- 2L MoS$_{2}$ (R-type, AbA BcB → AbA CaC sliding), 2 GPa out-of-plane compression, bottom-to-top site notation, anions capitalized: LDA (remark: not checked against measurements) single-layer 2D elastic constant C$_{11}$ 146.7 N/m, single-layer 2D elastic constant C$_{12}$ 33.5 N/m
- α-cristobalite SiO$_{2}$(101) surface with 4.9 single silanols/nm², etch step (*O)3Si(OH) + H2O(g) + NH3(g) → (*O)2Si(OH)2 + *OH + NH3(g) (H2O breaking the Si-O back bond, with NH3 as the proton's relay), supercell cross-section 1.63 nm²: r2SCAN+rVV10 (remark: not checked against measurements; a better way to the gas may need less) desorption energy E$_{des}$ of the volatile product 0.71 eV
- unmodified tungsten (110), ordered monolayer of the thiol C6H5F9S (R-SH → RS* + ½ H2, R = 1H,1H,2H,2H-perfluorohexyl), surface density 2.83 molecules per nm², 1 in each cell: rev-vdW-DF2 (remark: this kind of calculation missed its lab check) ML thickness (top atom of uncoated substrate to top atom of film, leaving out H) 8.5 angstrom
- HNMe2 adsorbed on a free monolayer of h-BN, 0.74 intact molecules per nm²: r2SCAN+rVV10 substrate deformation energy E$_{def}$,sub 0.02 eV, molecular deformation energy on adsorption 0.00 eV, interaction term of the adsorption energy, with adsorbate and surface in their deformed geometries -0.34 eV, E$_{ads}$,nl (nonlocal dispersion part of the adsorption energy) -0.19 eV